{"compound": "Ag2BeS4Sn", "space_group": "I-42m", "system": "substitutional gallium on the tin site, 1/4 substitution", "method": "HSE06", "remark": "doubtful: it includes the strain energy of another functional's geometry", "substitution energy [eV]": 0.07}
{"compound": "Cd2Hg2SeTe3", "space_group": "Pm", "system": "Ag substituting for Cd (next to 1 Se and 3 Te), 1 in 8", "method": "HSE06", "remark": "doubtful: it includes the strain energy of another functional's geometry", "substitution energy [eV]": 1.56}
{"compound": "Ta2Ru3Al", "space_group": "P4/mmm", "system": "(101) surface, 11.8 Å film", "method": "r2SCAN+rVV10", "density of electronic states g(E) within roughly 0.2 eV on either side of the Fermi level [states/eV per atom]": 0.505}
{"compound": "PtSSe", "space_group": "R-3m", "system": "substitutional rhodium on the platinum site, 1/8 substitution", "method": "rVV10", "density of electronic states g(E) within roughly 0.4 eV on either side of the Fermi level [states/eV per atom]": 0.202}
{"compound": "Mg3Cd3S4Te2", "space_group": "Cm", "system": "neutral S vacancy (site 3 of 4), 36-atom cell, from the pure elements", "method": "PBEsol", "defect formation energy [eV]": 2.78}
{"compound": "IrRu4", "space_group": "R-3m", "system": "(10-11) facet, thickness t = 4.6 Å", "method": "r2SCAN+SOC", "work function Φ [eV]": 4.99}
{"compound": "Cd3S5Se3Zn5", "space_group": "P1", "system": "neutral selenium vacancy defect (next to 4 Zn), relative to the pure elements, supercell of 32 atoms", "method": "rev-vdW-DF2", "remark": "doubtful: it includes the strain energy of another functional's geometry", "defect formation energy [eV]": 3.47}
{"compound": "B2CY", "space_group": "Pbam", "system": "(100) facet, thickness t = 10.0 Å", "method": "HSE06", "remark": "doubtful: it includes the strain energy of another functional's geometry", "E_surf [J/m²]": 2.56}
{"compound": "Ag8AuIn3", "space_group": "P3m1", "system": "neutral indium-on-silver antisite defect (site 3 of 8), supercell size: 48 atoms", "method": "r2SCAN", "average outward displacement of the defect's nearest neighbors [Å]": 0.019, "maximum host-atom displacement Δr_max [Å]": 0.046}
{"compound": "C3Nb2VW", "space_group": "R3m", "system": "(11-20) facet, thickness t = 6.1 Å", "method": "r2SCAN+SOC", "remark": "doubtful: it includes the strain energy of another functional's geometry", "E_surf [J/m²]": 2.93}
{"compound": "Cu2ZnSnS4", "space_group": "P-42m", "system": "neutral Cu vacancy, 32-atom cell", "method": "HSE06", "calculated largest gap near EF [eV]": 1.182, "calculated gap between the highest occupied and lowest unoccupied levels [eV]": 0.000}
{"compound": "AgCaCuY", "space_group": "F-43m", "system": "neutral silver-on-calcium antisite defect, relative to the pure elements, supercell of 32 atoms", "method": "PBEsol", "defect formation energy [eV]": 0.57}
{"compound": "AlAsB2P2", "space_group": "C2", "system": "(100) facet, thickness t = 15.4 Å", "method": "PBEsol", "E_surf [J/m²]": 1.34}
{"compound": "TiV2", "system": "film, in (10-10) orientation,, about 13 Å thick, with tantalum in place of the outermost vanadium", "method": "r2SCAN", "calculated band gap [eV]": 0.00}
{"compound": "ScNiC2", "space_group": "P4/nmm", "system": "(100) surface, 8.3 Å film", "method": "HSE06", "remark": "doubtful: it includes the strain energy of another functional's geometry", "E_surf [J/m²]": 2.11}
{"compound": "Ba4Ca2FeRuSe12", "space_group": "C2/m", "method": "PET-OMat-S (machine-learned potential)", "atomic volume [Å³/atom]": 28.5}
{"compound": "Mg2Sb2Zn", "space_group": "P3m1", "system": "substitutional gallium on the zinc site, 1/9 substitution", "method": "PBEsol", "density of electronic states g(E) within roughly 0.4 eV on either side of the Fermi level [states/eV per atom]": 0.151}
{"compound": "GeSe", "space_group": "Cm", "system": "neutral copper at an interstitial site, supercell size: 30 atoms", "method": "HSE06", "calculated largest gap near EF [eV]": 0.991, "calculated gap between the highest occupied and lowest unoccupied levels [eV]": 0.000, "expt.": "undoped GeSe (Pnma): band gap = 1.08 eV (indirect)"}
{"compound": "Ge2Si", "space_group": "Cm", "system": "neutral germanium-on-silicon antisite defect (site 1 of 4), supercell size: 72 atoms", "method": "revM06", "calculated largest gap near EF [eV]": 2.070, "calculated gap between the highest occupied and lowest unoccupied levels [eV]": 2.070}
{"compound": "Au2Sn3", "space_group": "P63/mmc", "system": "(0001) surface, 6.6 Å film", "method": "r2SCAN+rVV10", "remark": "doubtful: it includes the strain energy of another functional's geometry", "E_surf [J/m²]": 0.74}
{"compound": "CdS", "space_group": "R3m", "system": "(11-20) surface, 10.3 Å film", "method": "HSE06", "nearest-neighbor distance averaged over all atoms [Å]": 2.496, "separation of the film's two opposite outermost atomic planes [Å]": 8.585, "shortest interatomic contact [Å]": 2.443}
{"compound": "Cu3Sn", "space_group": "Pm-3m", "method": "r2SCAN", "density of electronic states g(E) within roughly 0.2 eV on either side of the Fermi level [states/eV per atom]": 0.264, "Fermi-surface average of vF [10⁵ m/s]": 11.41}
{"compound": "C7Nb2Si3Ti2", "space_group": "Cm", "system": "substitutional tungsten on the niobium site (site 2 of 2), 1/6 substitution", "method": "SG4", "density of electronic states g(E) within roughly 0.4 eV on either side of the Fermi level [states/eV per atom]": 0.311}
{"compound": "Ge2Bi2S2Te3", "space_group": "R3m", "method": "rVV10", "K0 [GPa]": 34}